crystal; case; theory; result
free pair of neutral manganese and niobium atoms; lowest-lying state found, unrestricted orbitals; scalar-relativistic r2SCAN; "expectation value of S² (1.2 Å apart) 0.26; expectation value of S² (1.3 Å apart) 0.30; expectation value of S² (1.4 Å apart) 0.28; expectation value of S² (1.5 Å apart) 0.24; expectation value of S² (1.6 Å apart) 0.48; expectation value of S² (1.8 Å apart) 1.94"
free pair of neutral iron and bismuth atoms; lowest-lying state found, unrestricted orbitals; scalar-relativistic r2SCAN; "expectation value of S² (0.35 Å apart) 3.76; expectation value of S² (0.4 Å apart) 3.76; expectation value of S² (0.45 Å apart) 0.76; expectation value of S² (0.5 Å apart) 0.76; expectation value of S² (0.6 Å apart) 0.76; expectation value of S² (0.7 Å apart) 3.76"
free pair of neutral beryllium and neon atoms; lowest-lying state found, unrestricted orbitals; scalar-relativistic r2SCAN; "expectation value of S² (0.05 Å apart) 2.01; expectation value of S² (0.07 Å apart) 0.00; expectation value of S² (0.1 Å apart) 0.00; expectation value of S² (0.125 Å apart) 0.00; expectation value of S² (0.15 Å apart) 0.00; expectation value of S² (0.2 Å apart) 2.00"
an isolated pair of neutral Be and Sn atoms; lowest electronic state found, spin-unrestricted; scalar-relativistic r2SCAN; "expectation value of S² (0.9 Å apart) 2.01; expectation value of S² (1 Å apart) 2.01; expectation value of S² (1.1 Å apart) 2.01; expectation value of S² (1.2 Å apart) 2.01; expectation value of S² (1.3 Å apart) 2.02; expectation value of S² (1.4 Å apart) 2.02"
free pair of neutral carbon and vanadium atoms; lowest-lying state found, unrestricted orbitals; scalar-relativistic r2SCAN; expectation value of S² (1.4 Å apart) 1.01
free pair of neutral rubidium and bismuth atoms; lowest-lying state found, unrestricted orbitals; scalar-relativistic r2SCAN; "expectation value of S² (2.4 Å apart) 2.01; expectation value of S² (2.6 Å apart) 2.01; expectation value of S² (2.8 Å apart) 2.01; expectation value of S² (3 Å apart) 2.02"
free pair of neutral hydrogen and osmium atoms; lowest-lying state found, unrestricted orbitals; scalar-relativistic r2SCAN; "expectation value of S² (0.07 Å apart) 3.75; expectation value of S² (0.1 Å apart) 3.75; expectation value of S² (0.125 Å apart) 3.75; expectation value of S² (0.15 Å apart) 3.76; expectation value of S² (0.2 Å apart) 3.76; expectation value of S² (0.25 Å apart) 3.76"
free pair of neutral manganese and ruthenium atoms; lowest-lying state found, unrestricted orbitals; scalar-relativistic r2SCAN; "expectation value of S² (0.25 Å apart) 0.75; expectation value of S² (0.3 Å apart) 0.76; expectation value of S² (0.35 Å apart) 0.76; expectation value of S² (0.4 Å apart) 0.76; expectation value of S² (0.45 Å apart) 0.76; expectation value of S² (0.5 Å apart) 0.76"
free pair of neutral beryllium and argon atoms; lowest-lying state found, unrestricted orbitals; scalar-relativistic r2SCAN; "expectation value of S² (2.2 Å apart) 0.00; expectation value of S² (2.4 Å apart) 0.00; expectation value of S² (2.6 Å apart) 0.00; expectation value of S² (2.8 Å apart) 0.00; expectation value of S² (3 Å apart) 0.00; expectation value of S² (3.25 Å apart) 0.00"
free pair of neutral oxygen and nickel atoms; lowest-lying state found, unrestricted orbitals; scalar-relativistic r2SCAN; "expectation value of S² (0.4 Å apart) 2.05; expectation value of S² (0.45 Å apart) 2.05; expectation value of S² (0.5 Å apart) 2.04; expectation value of S² (0.6 Å apart) 2.03; expectation value of S² (0.7 Å apart) 2.01; expectation value of S² (0.8 Å apart) 2.01"
free pair of neutral cadmium and indium atoms; lowest-lying state found, unrestricted orbitals; scalar-relativistic r2SCAN; "expectation value of S² (2.4 Å apart) 0.76; expectation value of S² (2.6 Å apart) 0.76; expectation value of S² (2.8 Å apart) 0.76"
an isolated pair of neutral Rh and In atoms; lowest electronic state found, spin-unrestricted; scalar-relativistic r2SCAN; "expectation value of S² (0.35 Å apart) 2.49; expectation value of S² (0.4 Å apart) 6.11; expectation value of S² (0.45 Å apart) 6.03; expectation value of S² (0.5 Å apart) 12.02; expectation value of S² (0.6 Å apart) 0.00; expectation value of S² (0.7 Å apart) 0.00"
an isolated pair of neutral Cu and W atoms; lowest electronic state found, spin-unrestricted; scalar-relativistic r2SCAN; "expectation value of S² (0.35 Å apart) 0.81; expectation value of S² (0.4 Å apart) 0.76; expectation value of S² (0.45 Å apart) 0.76; expectation value of S² (0.5 Å apart) 3.76; expectation value of S² (0.6 Å apart) 3.76; expectation value of S² (0.7 Å apart) 3.77"
free pair of neutral gallium and lead atoms; lowest-lying state found, unrestricted orbitals; scalar-relativistic r2SCAN; "expectation value of S² (0.35 Å apart) 3.76; expectation value of S² (0.4 Å apart) 1.68; expectation value of S² (0.45 Å apart) 0.77; expectation value of S² (0.5 Å apart) 0.76; expectation value of S² (0.6 Å apart) 0.75; expectation value of S² (0.7 Å apart) 0.75"
an isolated pair of neutral C and Mo atoms; lowest electronic state found, spin-unrestricted; scalar-relativistic r2SCAN; "expectation value of S² (0.9 Å apart) 2.37; expectation value of S² (1 Å apart) 2.12; expectation value of S² (1.1 Å apart) 2.07; expectation value of S² (1.2 Å apart) 2.07; expectation value of S² (1.3 Å apart) 2.10; expectation value of S² (1.4 Å apart) 2.15"
free pair of neutral hydrogen and zirconium atoms; lowest-lying state found, unrestricted orbitals; scalar-relativistic r2SCAN; "expectation value of S² (0.05 Å apart) 8.75; expectation value of S² (0.07 Å apart) 8.75; expectation value of S² (0.1 Å apart) 8.75; expectation value of S² (0.125 Å apart) 8.75; expectation value of S² (0.15 Å apart) 8.75; expectation value of S² (0.2 Å apart) 8.75"
free pair of neutral neon and lead atoms; lowest-lying state found, unrestricted orbitals; scalar-relativistic r2SCAN; "expectation value of S² (2 Å apart) 2.01; expectation value of S² (2.2 Å apart) 2.01; expectation value of S² (2.4 Å apart) 2.00; expectation value of S² (2.6 Å apart) 2.00; expectation value of S² (2.8 Å apart) 2.00"
free pair of neutral chlorine and lutetium atoms; lowest-lying state found, unrestricted orbitals; scalar-relativistic r2SCAN; "expectation value of S² (0.7 Å apart) 0.00; expectation value of S² (0.8 Å apart) 0.00; expectation value of S² (0.9 Å apart) 2.00; expectation value of S² (1 Å apart) 1.01; expectation value of S² (1.1 Å apart) 2.43; expectation value of S² (1.2 Å apart) 2.01"
free pair of neutral aluminum and silicon atoms; lowest-lying state found, unrestricted orbitals; scalar-relativistic r2SCAN; "expectation value of S² (0.4 Å apart) 1.48; expectation value of S² (0.45 Å apart) 0.76; expectation value of S² (0.5 Å apart) 0.76; expectation value of S² (0.6 Å apart) 0.76; expectation value of S² (0.7 Å apart) 0.76; expectation value of S² (0.8 Å apart) 0.76"
free pair of neutral hydrogen and rhodium atoms; lowest-lying state found, unrestricted orbitals; scalar-relativistic r2SCAN; "expectation value of S² (1.2 Å apart) 2.00; expectation value of S² (1.3 Å apart) 2.00"
free pair of neutral chromium and copper atoms; lowest-lying state found, unrestricted orbitals; scalar-relativistic r2SCAN; "expectation value of S² (0.6 Å apart) 8.75; expectation value of S² (0.7 Å apart) 3.77; expectation value of S² (0.8 Å apart) 3.78; expectation value of S² (0.9 Å apart) 3.77; expectation value of S² (1 Å apart) 3.77; expectation value of S² (1.1 Å apart) 3.79"
free pair of neutral ruthenium and indium atoms; lowest-lying state found, unrestricted orbitals; scalar-relativistic r2SCAN; "expectation value of S² (1.4 Å apart) 0.76; expectation value of S² (1.5 Å apart) 0.75; expectation value of S² (1.6 Å apart) 0.81; expectation value of S² (1.8 Å apart) 3.78; expectation value of S² (2 Å apart) 3.79; expectation value of S² (2.2 Å apart) 3.80"
free pair of neutral gallium and bromine atoms; lowest-lying state found, unrestricted orbitals; scalar-relativistic r2SCAN; "expectation value of S² (1.2 Å apart) 0.00; expectation value of S² (1.3 Å apart) 0.00; expectation value of S² (1.4 Å apart) 0.00; expectation value of S² (1.5 Å apart) 0.00; expectation value of S² (1.6 Å apart) 0.00; expectation value of S² (1.8 Å apart) 0.00"
isolated neutral Be–Be atom pair; lowest-lying state found, unrestricted orbitals; scalar-relativistic r2SCAN; "expectation value of S² (0.25 Å apart) 2.01; expectation value of S² (0.3 Å apart) 2.02; expectation value of S² (0.35 Å apart) 2.02; expectation value of S² (0.4 Å apart) 2.02; expectation value of S² (0.45 Å apart) 2.02; expectation value of S² (0.5 Å apart) 2.03"
free pair of neutral krypton and lutetium atoms; lowest-lying state found, unrestricted orbitals; scalar-relativistic r2SCAN; "expectation value of S² (2.4 Å apart) 0.86; expectation value of S² (2.6 Å apart) 0.91; expectation value of S² (2.8 Å apart) 0.91; expectation value of S² (3 Å apart) 0.90; expectation value of S² (3.25 Å apart) 0.90; expectation value of S² (3.5 Å apart) 0.89"
free pair of neutral chlorine and tungsten atoms; lowest-lying state found, unrestricted orbitals; scalar-relativistic r2SCAN; "expectation value of S² (1.3 Å apart) 0.75; expectation value of S² (1.4 Å apart) 0.75; expectation value of S² (1.5 Å apart) 3.77; expectation value of S² (1.6 Å apart) 3.77; expectation value of S² (1.8 Å apart) 8.76; expectation value of S² (2 Å apart) 8.76"
free pair of neutral platinum and mercury atoms; lowest-lying state found, unrestricted orbitals; scalar-relativistic r2SCAN; "expectation value of S² (1.6 Å apart) 0.00; expectation value of S² (1.8 Å apart) 0.00; expectation value of S² (2 Å apart) 0.00; expectation value of S² (2.2 Å apart) 0.28; expectation value of S² (2.4 Å apart) 0.56"
an isolated pair of neutral C and F atoms; lowest electronic state found, spin-unrestricted; scalar-relativistic r2SCAN; "expectation value of S² (0.6 Å apart) 0.75; expectation value of S² (0.7 Å apart) 0.75; expectation value of S² (0.8 Å apart) 0.75; expectation value of S² (0.9 Å apart) 0.75; expectation value of S² (1 Å apart) 0.75; expectation value of S² (1.1 Å apart) 0.76"
isolated neutral Cs–Cs atom pair; lowest-lying state found, unrestricted orbitals; scalar-relativistic r2SCAN; "expectation value of S² (0.8 Å apart) 12.02; expectation value of S² (0.9 Å apart) 6.01; expectation value of S² (1 Å apart) 2.02; expectation value of S² (1.1 Å apart) 0.00; expectation value of S² (1.2 Å apart) 0.00; expectation value of S² (1.3 Å apart) 0.00"
free pair of neutral cadmium and iodine atoms; lowest-lying state found, unrestricted orbitals; scalar-relativistic r2SCAN; "expectation value of S² (2.4 Å apart) 0.75; expectation value of S² (2.6 Å apart) 0.76"
free pair of neutral chlorine and calcium atoms; lowest-lying state found, unrestricted orbitals; scalar-relativistic r2SCAN; "expectation value of S² (1.6 Å apart) 0.75; expectation value of S² (1.8 Å apart) 0.75; expectation value of S² (2 Å apart) 0.75"
an isolated pair of neutral Zr and Tl atoms; lowest electronic state found, spin-unrestricted; scalar-relativistic r2SCAN; "expectation value of S² (0.8 Å apart) 3.76; expectation value of S² (0.9 Å apart) 3.76; expectation value of S² (1 Å apart) 3.76; expectation value of S² (1.1 Å apart) 3.76; expectation value of S² (1.2 Å apart) 3.76; expectation value of S² (1.3 Å apart) 8.76"